Calculated properties

Calculations on an In atom (bonded to 4 O at 1.99 to 2.14 Å) in InGaZnO4 (amorphous, low density, 4.75 g/cm³) (defect-free, quenched sample 7) with r2SCAN (remark: such values missed their lab check, which had only other elements; a learned potential made the glass) yield an indium-115 quadrupolar coupling C_Q of -351 MHz and a quadrupolar asymmetry of 0.61.